r2SCAN+rVV10 predicts that the band of the rock of NH2 bonded to Si (the higher in wavenumber of 2 such; 3 modes per cell) at the reacting site after the step N-H* + HfI4 → N-HfI3* + HI on β-Si₃N₄(0001) (NH₂: 6.0 nm⁻², NH: 6.0 nm⁻²) (1.5 nm² surface cell) (remark: not checked against measurements; the product may have lower forms) has an IR intensity per cell with the field normal to the surface of 7.4 km/mol.
LAK with a full core hole on r2SCAN geometries predicts that the mean spectrum of 8 random O atoms in glassy In₂O₃ (quenched sample no. 7, free of defects, convolved with a 1 eV broadening function, energies calibrated on the observed peak of ZnO) (remark: such values missed their lab check; a learned potential made the glass) has a leading-edge position of the O K-edge XAS at σ_abs = 0.25 Mb of 531.37 eV, a center of gravity of the O K-edge absorption from 528 to 548 eV of 538.18 eV, an O K-edge NEXAFS peak position (1st of 2) of 533.3 eV and an O K-edge NEXAFS peak energy (2nd peak out of 2) of 538.1 eV.
r2SCAN+rVV10 gives a surface W atom (bonded to H and 10 W, and to C of the adsorbate; level with the adsorbate-free surface's top heavy atom) beside intact adsorbed (benzene)(1,3-cyclohexadiene)ruthenium on bare W(110) (coverage 0.88 per nm²) (remark: partly dissociated, with a bond stretched by over 18%) an internuclear distance of the tungsten-hydrogen bond of 2.05 Å, a d_min(W–W) of 2.66 Å, a maximum W–W bond length of 3.18 Å and a W–C bond length to the adsorbate of 2.28 Å.
HSE06 gives Zn replacing Hf near the interface of an amorphous HfO₂ layer on amorphous InGa₃Zn₂O₈ (0.9 Å deep in the a-HfO₂ layer measured from interface 2, bonded to 6 O) (remark: one site in one model; a metastable level; involves a charge at which the stack's own anions bond to each other; this method missed its lab check) a (0/-1) charge transition level above the VBM of amorphous InGa₃Zn₂O₈ of 2.06 eV, a (0/-1) charge transition level below the CBM of amorphous InGa₃Zn₂O₈ of 0.81 eV, a (0/-1) charge transition level above the VBM of amorphous HfO₂ of 1.98 eV and a (0/-1) charge transition level below the CBM of amorphous HfO₂ of 3.57 eV.
PBE0-D3(BJ)/SMD//B3LYP-D4 gives the NH₃-assisted Si(NH₂)(OH)₂-NH₂ + H2O reaction (aqueous Si–N cleavage, silicon nitride cluster model) (associative attack at 1 molar etchant, with 3 more water molecules included explicitly) (remark: this method missed its lab check) a Gibbs free energy of the reactant complex relative to the separated reactants at 25 °C of 11.6 kJ/mol, a ΔG‡(TS1) vs. separated reactants (Si–O formation + H transfer, 25 °C) of 49.6 kJ/mol, a Gibbs free energy at 25 °C of adduct intermediate Int1 referenced to the infinitely separated reactants of 15.9 kJ/mol, a G_rel of intermediate 2 (adduct, 25 °C, reference: reactants at infinite separation) of -2.3 kJ/mol, a free energy of the third transition state (Si-N bond breaking) with respect to the isolated reactants at 25 °C of 9.5 kJ/mol and a G_rel of the product complex (25 °C, reference: infinitely separated reactants) of -45.4 kJ/mol.
ωB97M-V/SMD//B3LYP-D4 with no outer waters predicts that Ca(C₂H₅O₇P₂)(H₂O)₆⁻ (aq) (distorted capped trigonal prismatic, singlet, ligand bound by 1 phosphoryl O, protonated at alcohol O and phosphoryl O; ligand, in any protonation state: 1-hydroxyethane-1,1-diphosphonate) has a HOMO level of -9.357 eV, a lowest unoccupied molecular orbital (LUMO) energy (state may be diffuse) of 0.541 eV, a solvation free energy (continuum model) of -563.2 kJ/mol and a dipole moment (origin at the center of mass) of 25.85 D.
optB88-vdW//rev-vdW-DF2 predicts that the reaction Al(Me-amd)I2* → AlI2* + Me-amd* on Al/Cu-terminated η2-CuAl(001) (axes b < c < a) (Me-amd: N,N'-dimethylacetamidinate) (remark: the same calculation in rev-vdW-DF2 missed its lab check) has an activation energy from the adsorbed reactant of 0.64 eV and a transition-state level on the energy profile, with the gas-phase reactant as zero of -2.29 eV.
RPBE on r2SCAN+rVV10 geometries predicts that single Zr atom on freestanding 1T-PtS₂ monolayer with one S vacancy in the top S layer (remark: the same calculation in r2SCAN+rVV10 missed its lab check) has an energy at the top of the pass-through barrier, relative to the atom far from the sheet of -3.76 eV and a ΔETS for passing through the sheet (ref. adatom on pristine sheet) of 1.06 eV.
r2SCAN+rVV10 gives the reaction SiH2* → SiH* + H* (further dissociation; following SiH4 → SiH3* + H* and then SiH3* → SiH2* + H*; the grafted Si is bonded to three Cu of the surface) on clean copper (111) surface (0.88 nm² supercell) a transition-state Bader charge of the reacting Cu atom of -0.06 e, a transition-state Bader charge of the reacting Si atom of 1.04 e and a transition-state Bader charge of the reacting H atom of -0.31 e.
r2SCAN+rVV10 predicts that a free-standing (001) film of 6 cation layers cut from polar orthorhombic (Pca21) Hf0.5Zr0.5O2 (polar axis c, Hf and Zr in alternate planes, 1×2 cell, with 2 × (OH⁻ added on the positive face and H⁺ added on the negative face), doped with 1 Ca for Hf and 1 O vacancy per 53 Å² cell, dopants in the outermost cation layer at the polarization's negative face) (remark: not checked against measurements) has a ⟨ECoN⟩ of Ca of 4.8, an avg. bond length (Ca) of 2.352 Å, an avg. Ca partial charge (Bader) of 1.62 e, a distance from the O vacancy to the nearest Ca atom of 1.72 Å and an average change in bond vectors far from the dopants of 0.01 Å.
DD-r2SCAN gives a substitutional iridium impurity at the gallium site (Ir_Ga) in β-Ga₂O₃ (6-fold O-coordinated Ga site, mean distance 2.00 Å, total magnetic moment 2 μB for q = +2 and 1 μB for q = +1) (remark: such values missed their lab check) a 0 K emission peak width (FWHM) for capture of a CBM electron by the +2 charge state of 0.52 eV.
rev-vdW-DF2 predicts that a bilayer of GaSe-type GaInS2 (S-In-Ga-S from the bottom) on SnSe2 in AbC BaaB stacking (anion positions in capital letters, lowest plane first, strained to remove the lattice mismatch) (remark: not checked against measurements) has a VBM relative to the vacuum level above of -5.794 eV and an energy of the conduction band bottom with the top-side vacuum level set to zero of -5.204 eV.